hydroxylated α-Al$_{2}$O$_{3}$(0001) slab with 15.3 bridging OH per nm² of surface, ordered monolayer of the silanetriol C4H12O3Si (O-H* + R-Si(OH)3 → O-Si(OH)2R* + H2O, R = butyl), 3.41 molecules per nm², 2 per cell
functional: r²SCAN+rVV10 on rev-vdW-DF2 geometries
remark: this kind of calculation missed its lab check; such changes were mostly too negative; the silanes aren't cross-linked
work function change upon coating (vacuum level shift, no band bending): 1.67 eV

wurtzite Al0.75Sc0.25N with Y on 8.33% of the cation sites, (0001) film at +3% biaxial strain, one quasi-random Al32Sc12Y4N48 cell
functional: r²SCAN
remark: the same calculation in r2SCAN+rVV10 missed its lab check
kt²: 29.0 %

initially bare Cu(111), after adsorbing 6.1 F per nm², reaction HF(g) → F(surface) + 1/2 H2(g), 0.66 nm² cell
functional: r²SCAN+rVV10
remark: this method missed its lab check
mean ΔE$_{rxn}$ from zero up to this coverage: -0.37 eV

gaseous Mo(CO)3(NH3)⁺, doublet, cation of: amminetricarbonylmolybdenum
functional: B2GP-PLYP-D3(BJ)//ωB97X-D3(BJ)
electronic energy of the S = 3/2 state relative to the S = 1/2 state: 0.56 eV

amorphous InGaZnO$_{4}$ surface at a coverage of 6.9 OH per nm², surface Zn atom (bonded to 4 O; 2.6 Å below the adsorbate-free surface's top heavy atom) beside intact adsorbed HfCl4, coverage 0.86 per nm²
functional: r²SCAN+rVV10
remark: one small patch, and a learned potential made the glass; the surface is metastable, as it has a lower form; a bond of the surface opens
shortest Zn-O bond distance: 1.90 angstrom
length of the longest zinc–oxygen bond: 2.02 angstrom

fcc Ir asymmetric Σ75 grain boundary (3 $\bar{4}$ 0)/(2 $\bar{1}$1 10) (52.2°) with interstitial C, site ranked 19 of 160 from the most stable by a learned potential, 0.9 solute atoms per nm²
functional: LAK + Landauer transport
remark: the same calculation in r2SCAN missed its lab check on pure metals' clean boundaries
additional specific resistance due to the solute: 0.027 fΩ m²
specific resistance: 0.643 fΩ m²
average probability that an electron coming from the (3 $\bar{4}$ 0) grain is reflected: 56.5 %
average probability that an electron coming from the (2 $\bar{1}$1 10) grain is reflected: 55.7 %
Landauer–Büttiker conductance per unit area: 0.8732 ×10¹⁵ S/m²

clean TiN(100), reaction IiPr → C9H15N2* + H* (by C-H scission, with the H going to the surface's N; IiPr = 1,3-diisopropylimidazol-2-ylidene), 1.16 nm² cell, gas at 10 Pa
functional: transition-state theory on optB88-vdW//r²SCAN+rVV10
remark: r2SCAN+rVV10 missed its lab check on sticking probabilities; crowded by its periodic images; the product can fall back, so it assumes a further step that takes 1 s; with estimated vibrations
log10 of the net rate per site in s⁻¹ at 150 °C, ignoring competing reactions: -10.6
log10 of the net rate per site in s⁻¹ at 250 °C, ignoring competing reactions: -8.8
log10 of the net rate per site in s⁻¹ at 350 °C, ignoring competing reactions: -7.7
log10 of the net rate per site in s⁻¹ at 450 °C, ignoring competing reactions: -8.3

electron-induced fragmentation of a free Co(NH$_{2}$) molecule into a singly charged cobalt cation, neutral NH$_{2}$ and 2 outgoing electrons
functional: PBE0-D3(BJ)//ωB97X-D3(BJ)
remark: not checked against measurements
thermodynamic threshold (T = 0 K): 10.33 eV

methylated silica glass (SiCOH) with three Si atoms for every two methyl groups (simulation cell Si$_{27}$C$_{18}$O$_{45}$H$_{54}$), reaction Si-CH3 + HF → Si-F + CH4 of one molecule with one Si-CH3 bond, at one 1.83 Å bond picked as typical, with the attacked Si bonded to 3 O and 1 C, and the leaving C to 3 H and 1 Si at angles of 108°, 111° and 113° to the bond
functional: r²SCAN+rVV10
remark: this method missed its lab check on reaction energies; the glass is a bond-switching model
final-state energy relative to the free reactant molecule and pristine glass (by-product in the gas phase, negative if exoergic): -1.61 eV

amorphous SiOCN with 11% H (modelled as Si40O40N18C10H14), one Xe atom, at one cell's lowest site, centred 2.84 Å from the nearest atom of the undisturbed glass, closest contact Xe to H 2.87 Å
functional: r²SCAN on r²SCAN+rVV10 geometries
remark: not checked against measurements; the glass is a bond-switching model
incorporation energy relative to the isolated gas species (negative if bound): 0.00 eV

monoclinic (P21/c) ZrO2 with Ce on 3.12% of the cation sites, stress-free, one quasi-random Zr31CeO64 cell
functional: r²SCAN+rVV10
remark: not checked against measurements
B$_{VRH}$: 163 GPa
Hill shear modulus, G$_{H}$: 91 GPa

amorphous In-Ga-Zn oxide (In:Ga:Zn = 1:4:1), O atom (bonded to 2 In, 1 Ga and 1 Zn; 3.41 Å from the defect) at interstitial H (charge -1; as a hydroxyl; nearest metals Ga at 2.4 Å, Zn at 2.5 Å, Zn at 2.5 Å, Ga at 2.8 Å and In at 3.0 Å)
functional: r²SCAN
remark: not checked against measurements; a learned potential made the glass; it may ionize in a larger cell; metals trap two of the electrons, and in HSE06 such forms are almost never as stable as charge +1; without the cell's charged background, about 0.2 eV higher per unit of positive charge; with the core hole its sign may differ
initial-state O 1s binding energy relative to the average for oxygen in the defect-free film: -0.31 eV
initial-state oxygen 1s core-electron binding energy minus that of the same atom without the defect: -0.24 eV

a-SiO$_{2}$ with a surface OH coverage of 4.1 per nm², dimethylbis(methylcyclopentadienyl)hafnium adsorbed on a full inhibitor layer of acetic acid (bound by AcOH + OH* → C2H3O2* + H2O; 3.4 per nm²), less one molecule per cell,, 1.45 nm² cell
functional: rev-vdW-DF2//r²SCAN+rVV10
remark: not checked against measurements; one patch of a glass that a learned potential made; the slab has a lower form
molecular ΔE$_{ads}$ (negative for binding): -0.71 eV

AlN(0001) with its top Al layer fully capped by NH$_{2}$ and NH$_{3}$ in a 3:1 ratio, C atom (in C5HF6O2, which has no bond to the surface; bonded to O and 2 C; one of 2 alike) of reacted hexafluoroacetylacetone (enol) (split into C5HF6O2 (with no bond to the surface) and H (on N)), coverage 1.00 per nm²
functional: PBEsol ΔSCF on r²SCAN+rVV10 geometries
remark: its lab check passed, but had no case like this; the slab has an unscreened polarization field; the slab's own field lowers the top's lines by roughly 0.55 eV against the substrate's; other products may be lower
C 1s XPS peak position on a binding-energy scale zeroed at the adsorbate-free surface's vacuum level and calibrated with one measured line: 290.85 eV

monolayer ZrSe2 on a polar monolayer of α-In2Se3-type Ga2Se3, 1×1 on 1×1 cells, the polar layer strained to fit, the polar layer's dipole towards ZrSe2, which lies on its fourfold side
functional: r²SCAN+rVV10
remark: not checked against measurements; rough, as the gap is nearly or fully closed
E$_{VBM}$ − E$_{vac}$(top) at 0.29 of the way from Γ to M: -5.215 eV
layer-projected weight of the valence band maximum (VBM) on layer 1 from the bottom: 100 %
layer-projected weight of the valence band maximum (VBM) on layer 2 from the bottom: 0.00 %
E$_{CBM}$(M) − E$_{vac}$ (top side): -5.183 eV
wavefunction weight on layer 1 from the bottom at the conduction band edge E$_{c}$: 1 %
wavefunction weight on layer 2 from the bottom at the conduction band edge E$_{c}$: 99 %

gaseous TeO2(OH), name: hydroxodioxotellurium
functional: ωB97X-D3(BJ)
smallest tellurium–oxygen internuclear separation (central atom to ligand): 1.774 angstrom
longest Te(center)–O(ligand) distance: 1.934 angstrom
minimum bond angle θ(O–Te–O): 98 degrees
largest oxygen–tellurium–oxygen bond angle: 101 degrees